First-principles data

Compound; Space group; Method; Mean free path of conduction electrons at 300 K with the r2SCAN meta-GGA [nm]
Lu2PtZn; Fm-3m; phonons alone in r2SCAN, at 300 K; 7.0
Y2H2O; P-3m1; phonons alone in r2SCAN, at 300 K; 13.0
NaIn3; Pm-3m; phonons alone in r2SCAN, at 300 K; 7.8
Li12SnSb3; Pm-3m; phonons alone in r2SCAN, at 300 K; 6.8
Os2AgAu2Al3; P4mm; phonons alone in r2SCAN, at 300 K; 12.9
Ce2RuN3; Immm; phonons alone in r2SCAN, at 300 K; 7.2
MgZnSi; F-43m; phonons alone in r2SCAN, at 300 K; 13.7
ZrNiSi3; Cmmm; phonons alone in r2SCAN, at 300 K; 8.9
Pt2BiSb; P-6m2; phonons alone in r2SCAN, at 300 K; 6.6
SrRhAs; P2_13; phonons alone in r2SCAN, at 300 K; 8.2
CaCu2Si; P6_3/mmc; phonons alone in r2SCAN, at 300 K; 11.8
Zr2CSe MAX phase; -; phonons alone in r2SCAN, at 300 K; 20.3
Sc2TcCu; P4/mmm; phonons alone in r2SCAN, at 300 K; 7.3
SrCuAsN; P4/nmm; phonons alone in r2SCAN, at 300 K; 11.7
Li2PdH2; I4/mmm; phonons alone in r2SCAN, at 300 K; 38.6
ThZrB4; P6/mmm; phonons alone in r2SCAN, at 300 K; 42.7
TiNbB2; Amm2; phonons alone in r2SCAN, at 300 K; 8.8
LiMg3In2; P4/mmm; phonons alone in r2SCAN, at 300 K; 14.7
AcPd3; R-3m; phonons alone in r2SCAN, at 300 K; 6.9
Pd3In; P6_3/mmc; phonons alone in r2SCAN, at 300 K; 15.3
KZr3C2O2; R-3m; phonons alone in r2SCAN, at 300 K; 13.7
α-ThSi2-type LaSi2; I41/amd; phonons alone in r2SCAN, at 300 K; 7.1
Ba2P; R-3m; phonons alone in r2SCAN, at 300 K; 29.1
Ba2AgO2I2; I4/mmm; phonons alone in r2SCAN, at 300 K; 5.3
Li3Pd2; R-3m; phonons alone in r2SCAN, at 300 K; 20.5
LaIrP; I4_1md; phonons alone in r2SCAN, at 300 K; 2.1
Zr4PdCd; P4/mmm; phonons alone in r2SCAN, at 300 K; 3.4
Y2HgH2; I4/mmm; phonons alone in r2SCAN, at 300 K; 6.6
LaZn2Si2; I4/mmm; phonons alone in r2SCAN, at 300 K; 7.7
OsRhAl2; I4/mmm; phonons alone in r2SCAN, at 300 K; 31.2
Sc3AlBr3; Pm-3m; phonons alone in r2SCAN, at 300 K; 12.8
γ-TiCu; P4/nmm; phonons alone in r2SCAN, at 300 K; 6.4